Calculated properties

We ran drift-diffusion with HSE06 capture coefficients and radiative matrix elements, and fixed Auger coefficients on Sr in 4 nm of Ga18In18N36 and found that its η_int at 1000 A/cm² is 14.9 %. When 10^17.4 cm⁻³ Be-doped BP from growth at 1100 °C and anion share 1 is calculated with HSE (25% exact exchange, 33% in cubic BN), the acceptor ionisation energy is 0.0820 eV. We ran r2SCAN meta-GGA on ZrVGe [I4/mmm] and found that its calculated density is 6.94 g cm⁻³, its decomposition energy (negative if stable) is -87 meV per atom, its E_coh is 5.50 eV atom⁻¹ and its density of states at the Fermi energy is 0.34 per eV per atom. We ran r2SCAN meta-GGA on the (11-21) surface of HfZr2 [P6/mmm] and found that its surface energy is 2.0 J/m². We ran r²SCAN+D4 on AlGeSe [R-3m] and found that its calculated density is 4.07 g cm⁻³. When cubic BaF2 [Fm-3m] is calculated with r2SCAN meta-GGA, the shear elastic modulus is 26 GPa and the E-modulus is 67 GPa. Experimentally, it has a shear modulus of 25 GPa and a Young's modulus of 65.4 GPa (298 K, Hill average of single-crystal elastic constants). When CuBe2AlTe4 [I-42m] is calculated with HSE06+D3, the computed energy gap is 2.3 eV. We ran r2SCAN meta-GGA on Ir2ZrGa [Fm-3m] and found that its heat of formation is -0.7 eV atom⁻¹. When MgCd [Pmma] is calculated with r2SCAN meta-GGA, the heat of formation is -0.1 eV atom⁻¹. Measurements on MgCd (Pmma) find a formation enthalpy of -16.7 kJ/mol for MgCd (298 K). When the (101) surface of LaAlN2 [I-42d] is calculated with r²SCAN+rVV10, the surface energy is 1.4 J/m². We ran r2SCAN meta-GGA on Pb2CdF6 [C2/c] and found that its heat of formation is -2.5 eV atom⁻¹. When Ba2MnFeO6 [Amm2] (gap: HSE06, wavelength: 589, thickness: 500) is calculated with an independent-particle absorption spectrum (r²SCAN+U, shifted to HSE06's gap), the computed absorption onset relative to the band gap is 0.09 eV, the index of refraction n for 589 nm light is 2.83 and the optical anisotropy Δn (589 nm) is 0.670.